Calculations on tetrakis(tert-butoxo)hafnium adsorbed on a full inhibitor layer of butanethiol (bound by BuSH → C4H9S* + ½ H2; 5.7 per nm²), less one molecule per cell, on bare ruthenium(0001) (1.57 nm² cell) with optB88-vdW//r2SCAN+rVV10 (remark: not checked against measurements) yield a ΔE_ads for the molecularly adsorbed state (negative = stable) of -1.14 eV.
Calculations on the gas-phase DEA reaction PtCl2(CO) + e⁻ → PtCl(CO)⁻ + Cl with ωB97M-V//ωB97X-D3(BJ) (remark: not checked against measurements) yield a thermochemical threshold at 0 K of -0.93 eV.
With ωB97M-V//ωB97X-D3(BJ), we obtain for gaseous Si(OH)(OtBu)3 (name: tris(tert-butoxy)(hydroxy)silane) (remark: not checked against measurements) a vertical ionization potential of 9.73 eV and an adiabatic ionization energy (AIE) of 9.00 eV.
With PBE0-D3(BJ)//ωB97X-D3(BJ), we obtain for the gas-phase dissociative electron attachment e⁻ + Si(OMe)3(OiPr) → Si(OMe)3 + OiPr⁻ (remark: not checked against measurements) a thermochemical threshold at 0 K of 3.49 eV.
Calculations on the reaction Si-CH3 + HF → Si-F + CH4 of one molecule with one Si-CH3 bond in a-SiC:H with 42 at.% H (modeled as Si40C44H60) (at one 1.89 Å bond picked for a low product, with the attacked Si bonded to 4 C, and the leaving C to 3 H and 1 Si at angles of 104°, 109° and 122° to the bond) with r2SCAN+rVV10 (remark: the glass is a bond-switching model) yield a zero-point vibrational energy correction for the pre-reactive complex with respect to the separated molecule and glass of 0.05 eV, a ZPE of the transition state minus that of the free gas and the empty glass of -0.02 eV and a ZPE correction to the reaction energy (relative to the free gas and the empty glass, by-product removed to the gas phase) of 0.03 eV.
With r2SCAN+rVV10, we obtain for the reaction H* + H* → H2(g) (recombinative desorption) at two neighbouring top atoms (Ga-H and Ga-H) on H-covered GaN(0001), with one Si atom in the nearest like top site that isn't bonded to the site (H on three top atoms in four, 1.05 nm² cell) (remark: this method missed its lab check on barriers) an activation energy of 2.11 eV and an E_b,rev referenced to the adsorbed products of 0.05 eV.
With r2SCAN+rVV10, we obtain for one N2 molecule in SiO2 in a low-density amorphous state (at one cell's lowest site, centred 3.29 Å from the nearest atom of the undisturbed glass, closest contact N to O 3.29 Å, at rest) (remark: the glass is a bond-switching model) a rigid-host harmonic ω_max of the guest of 2500 cm⁻¹, a 2nd highest harmonic normal-mode frequency of the gas species with the glass network fixed of 90 cm⁻¹, a rigid-host harmonic frequency ω of guest mode 3 (in descending order of frequency) of 70 cm⁻¹, a 4th highest harmonic frequency of the guest (host atoms fixed) of 70 cm⁻¹ and a 5th highest harmonic frequency of the guest (host atoms fixed) of 50 cm⁻¹.
Calculations on V_O defect in the interface region of GeO2 on Ge(001) (0.1 Å into the amorphous GeO2 from interface 2, at a site bonded to 2 Ge) with hybrid DFT (HSE06) (remark: one site in one model; this method missed its lab check) yield a Fermi contact coupling of 73Ge at the atom carrying the most spin, charge state -1 of -658.3 MHz.
With r2SCAN+rVV10, we obtain for boron-doped GaN, hexagonal BN-like polymorph with planarity enforced, 4.17% cation-site doping (clamped to the wurtzite phase's (0001) plane at +1% biaxial strain, one quasi-random Ga46B2N48 cell) a unit-cell volume per cation site of 22.11 Å³, an axial ratio c/a of 1.584 and an average biaxial film stress σ_f (compressive negative) of -10.5 GPa.
Calculations on an isolated Ag⁰–Tl⁰ atom pair (lowest electronic state found, spin-unrestricted) with scalar-relativistic r2SCAN yield a total spin squared ⟨S²⟩ at an interatomic distance of 1.5 Å of 2.01, a total spin squared ⟨S²⟩ at an interatomic distance of 1.6 Å of 2.01, a total spin squared ⟨S²⟩ at an interatomic distance of 1.8 Å of 0.00, a total spin squared ⟨S²⟩ at an interatomic distance of 2 Å of 0.00, a total spin squared ⟨S²⟩ at an interatomic distance of 2.2 Å of 0.00 and a total spin squared ⟨S²⟩ at an interatomic distance of 2.4 Å of 0.00.
Calculations on interstitial O in a heterostructure of monoclinic ZrO2(010) between TiN(001) electrodes (9.2 Å from the electrode's outer plane at interface 2, in the monoclinic ZrO2, 9.2×10¹³ per cm²) with DFT (r2SCAN) (remark: one site in one model; the defect moves or rebonds away from this site) yield a stable charge state for E_F at the electrode Fermi level of -2 e, a ΔN_Bader of the electrode due to the defect (positive for electrons gained) of -0.76, a Bader partial charge of O of -1.30 e and a d(O–Zr), shortest bond of the O atom of 2.02 Å.
With DFT (r2SCAN), we obtain for the Σ9 (114)[1-10] symmetric tilt grain boundary in rock-salt TiN (remark: not checked against measurements) a grain boundary energy per unit area of 2.567 J/m² and an interface excess volume per area of 1.12 Å.
With RPBE//rev-vdW-DF2, we obtain for H loss from cyclic CCCHCHCH* to cyclic CCCCHCH* and adsorbed H on Al-terminated RuAl(100) an intrinsic activation energy of the surface step, from the adsorbed reactant of 2.21 eV.
Calculations on the reaction O-H* + W(NtBu)2(NMe2)2 → O-W(NtBu)2(NMe2)* + HNMe2 (first ligand exchange) on hydroxylated α-Al2O3(0001), with 15.3 bridging OH per nm² (1.37 nm² cell) with r2SCAN+rVV10 (remark: this method missed its lab check on barriers; a lower path may exist; other bonds change too) yield an E_b,rev referenced to the adsorbed products of 0.48 eV.
With transition-state theory on CCSD(T)//PBE0-D3(BJ), we obtain for the gas-phase reaction SiH3Br → SiH2 + HBr (remark: not checked against measurements; the saddle lies below the separated products) a log10 of the first-order rate coefficient at the high-pressure limit, in s⁻¹, at 200 °C of -18.0, a log10 of the first-order rate coefficient at the high-pressure limit, in s⁻¹, at 300 °C of -12.3 and a log10 of the first-order rate coefficient at the high-pressure limit, in s⁻¹, at 400 °C of -8.2.
Calculations on the step Ti(CH3)2Cl2* + H* → Ti(CH3)Cl2* + CH4* on Al3Ti(110) with Al termination with rev-vdW-DF2 (remark: this method puts whole depositions too far uphill) yield a surface reaction energy ΔE, each adsorbate in its own cell of -0.17 eV.
Calculations on an O atom (neighbours Ga at 1.83 Å (which has 4 O), Ga at 1.89 Å (4 O), In at 2.16 Å (6 O)) in a-InGaZnO4 (defect-free, quenched sample 5, 1 eV broadening, energy scale calibrated to ZnO's measured peak) with r2SCAN with a full core hole (remark: such values missed their lab check; a learned potential made the glass) yield an O K-edge absorption onset at a cross section of 0.25 Mb of 532.32 eV, an O K-edge absorption centroid position in the 528–548 eV window of 538.57 eV, an O K-edge XANES peak energy (peak 1 of 4) of 533.5 eV, a position of the 2nd of 4 oxygen K-edge absorption peaks of 535.7 eV, a position of the 3rd of 4 oxygen K-edge X-ray absorption peaks of 538.6 eV and a 4th peak energy in O K-XANES (of 4 peaks) of 546.4 eV.
With ωB97X-D3(BJ), we obtain for gaseous RuF(CO)3⁺ (singlet, cation of: tricarbonylfluororuthenium) a vibrational zero-point energy of 0.773 eV, a minimum harmonic frequency ω_min of 76 cm⁻¹ and an ω_max (harmonic) of 2305 cm⁻¹.
Calculations on Ti-Si divacancy in TiSi2 (Fddd) (with a the shortest axis and c the longest) with DFT (r2SCAN) (remark: not checked against measurements) yield a binding energy (Si vacancy and Ti vacancy, energy cost of separating the pair) of 0.54 eV.
With DFT (r2SCAN), we obtain for an O atom (bonded to 2 In and 2 Zn; 3.63 Å from the defect) at interstitial H (charge +1; as a hydroxyl; nearest metals Ga at 2.4 Å, Zn at 2.6 Å, In at 2.6 Å, Ga at 2.7 Å and Zn at 2.9 Å) in amorphous multicomponent oxide with In, Ga and Zn cations in a mole ratio of 1:3:2 (remark: not checked against measurements; a learned potential made the glass; without the cell's charged background, about 0.2 eV higher per unit of positive charge; with the core hole its sign may differ) an initial-state ΔBE(O 1s) vs. the O mean in the defect-free film of 0.01 eV and a change in the atom's initial-state O 1s binding energy on introducing the defect of 0.25 eV.
Calculations on the reaction B-C + NH3 → B-NH2 + H-C of one molecule with one B-C bond in non-crystalline SiBCN with 8 atom % H (represented by Si28B24N54C8H10) (lowest found in a search over such bonds) with rev-vdW-DF2 on r2SCAN+rVV10 geometries (remark: the same calculation in r2SCAN+rVV10 missed its lab check on reaction energies; the glass is a bond-switching model; this glass's gap and easiest reactions may be those of defects) yield a ΔE_rxn (vs. free molecule + empty glass, negative = favourable) of -1.83 eV.
With PBEsol ΔSCF on r2SCAN+rVV10 geometries, we obtain for an O atom (bonded to H and C, and to Si of the surface) of intact adsorbed EtOH on clean NiSi(010) surface (indexed in Pnma with b as the shortest axis) (coverage 0.89 per nm²) (remark: not checked against measurements; the thin slab distorts; the surface is metastable, as it has a lower form) a core-level O 1s binding-energy shift (relative to O bonded to H and C in gaseous EtOH, after adding the adsorbate-free surface's work function) of -0.21 eV.
With DFT (r2SCAN), we obtain for a Zn atom (bonded to 4 O and 1 H; to 4 O without the defect; 1.77 Å from the defect) at an O vacancy holding two H (charge 0; as two H on metals; the missing O was bonded to 3 Ga; nearest metals Ga at 1.8 Å, Ga at 2.0 Å, Ga at 2.4 Å, Ga at 2.8 Å and Zn at 3.2 Å) in amorphous multicomponent oxide with In, Ga and Zn cations in a mole ratio of 1:4:1 (remark: not checked against measurements; a learned potential made the glass; with the core hole its sign may differ) an initial-state ΔBE(Zn 1s) vs. the Zn mean in the defect-free film of 0.19 eV and a change in the atom's initial-state Zn 1s binding energy on introducing the defect of -0.03 eV.
Calculations on a 5-layer stack of GaSe in AbbA CaaC AbbA CaaC AbbA stacking (sites lettered from the bottom, anions in capitals) with r2SCAN+rVV10 yield an interplanar spacing across the van der Waals gap between layers 1 and 2 from the bottom of 3.303 Å, an interplanar spacing across the van der Waals gap between layers 2 and 3 from the bottom of 3.295 Å, an interplanar spacing across the van der Waals gap between layers 3 and 4 from the bottom of 3.295 Å and an interplanar spacing across the van der Waals gap between layers 4 and 5 from the bottom of 3.303 Å.
Calculations on an O vacancy with added 2 H near the interface of amorphous Al2O3 on β-Ga2O3(-201) (1.1 Å into the amorphous Al2O3 from interface 1) with HISS (remark: one site in one model; includes a wider rearrangement of the stack; not checked against measurements) yield a binding energy (positive if bound) relative to 2 free H atoms (Fermi level at the CBM of β-Ga2O3) of 3.33 eV.
Calculations on ion-pair production in the gas phase (e + SnOCl → SnO⁺ + Cl⁻ + e) with PBE0-D3(BJ)//ωB97X-D3(BJ) (remark: not checked against measurements) yield a thermochemical threshold at 0 K of 8.00 eV.
With HSE06 on r2SCAN+rVV10 geometries, we obtain for a free-standing (001) film of 6 cation layers cut from polar orthorhombic (Pca21) ZrO2 (polar axis c, 1×2 cell, with 3 × (F⁻ added on the positive face and O replaced by F on the negative face) per 53 Å² cell) (remark: not checked against measurements; the k-mesh can miss a band edge) an electron affinity E_vac − E_C (bulk E_C, surface with positive bound polarization charge) of 2.79 eV and an E_ea relative to the bulk conduction-band edge (negatively polarised face) of 3.06 eV.
With CCSD(T)//ωB97X-D3(BJ), we obtain for the gas-phase dissociative electron attachment e⁻ + Si(O)Me2 → SiMe2 + O⁻ (remark: not checked against measurements) a thermochemical threshold at 0 K of 5.15 eV.
Calculations on an In atom (bonded to 5 O; 3.99 Å from the defect) at an O vacancy holding one H (charge +1; as H on metal; the missing O was bonded to 2 In, 1 Ga and 1 Zn; nearest metals In at 2.0 Å, In at 2.2 Å, Zn at 2.5 Å, Ga at 2.8 Å and Zn at 3.6 Å) in amorphous multicomponent oxide with In, Ga and Zn cations in a mole ratio of 5:1:3 with DFT (r2SCAN) (remark: such values missed their lab check, which had only other elements; a learned potential made the glass; the structure isn't a minimum in HSE06) yield a quadrupole coupling constant C_Q of ¹¹⁵In of -138 MHz and a η_Q of 0.49.
With PBEsol (partly with r2SCAN force constants) + T-matrix and Boltzmann transport, we obtain for Ga on C's site in 4H-SiC (P63mc) (4H polytype, hexagonal (h) C site, charge +2, 3 unpaired electrons, no free-carrier scattering, 1e20 defects/cm³, averaged over directions) (remark: the same calculation in r2SCAN missed its lab check on dopants that give free carriers; the defect's scattering is probably a little low; leaves out scattering by the defect's spin or reorientation; from a small supercell, whose images affect the defect strongly) a LTC at room temperature with the defect modelled solely by changes in interatomic force constants of 213 W/m·K.
Calculations on a surface Mo atom (bonded to 10 Mo, and to C of the adsorbate; level with the adsorbate-free surface's top heavy atom) beside intact adsorbed 1,2,4-triazole on clean (110) surface of molybdenum (coverage 0.89 per nm²) with r2SCAN+rVV10 yield a lower end of the Mo–Mo bond-length range of 2.66 Å, a largest bond length d(Mo–Mo) of 3.16 Å and a Mo(surface)-C(adsorbate) bond distance of 2.42 Å.
With DFT (LDA), we obtain for TiO2 (anatase, 16 f.u.) with Ti partially replaced by 1 Al and 1 V (lowest arrangement found, stress-free, space group P1, the ideal anatase cell's axes a ≤ b) (remark: not checked against measurements; includes local shifts around the defects) an average polar shift of Ti in the a direction of 0.005 Å, an average polar displacement of Ti along b of 0.003 Å and a mean polar off-centring of titanium along the c axis of 0.006 Å.